DFT-r2SCAN predicts that the (10-14) surface of beta-MoB2 in R-3m (slab: large) has an E_ad of F using r²SCAN of -1.38 eV.
DFT-r2SCAN gives a (130)-oriented surface of IrTi3O in No. 63 an E_ad of F using r²SCAN of -2.69 eV.
DFT-r2SCAN predicts that the (100) surface of AlTi7N8 in Fm-3m has an E_ad of F using r²SCAN of -2.18 eV.
DFT-r2SCAN predicts that GaHf in No. 63 (slab: large) (remark: −2.56 eV on another face) has an E_ad of F using r²SCAN of -2.05 eV.
DFT-r2SCAN predicts that a (001)-oriented surface of AgCuTi2 in No. 129 (slab: large) has an E_ad of F using r²SCAN of -0.50 eV.
DFT-r2SCAN gives a (112)-oriented surface of AlCuPt2 in No. 139 (slab: large) an E_ad of F using r²SCAN of -0.96 eV.
DFT-r2SCAN gives a (001)-oriented surface of Zr4Mg3LiN8 in No. 115 (slab: large) an E_ad of F using r²SCAN of -0.26 eV.
DFT-r2SCAN predicts that the (010) surface of Co7Ge2 in Cmcm (slab: large) has an E_ad of F using r²SCAN of -0.74 eV.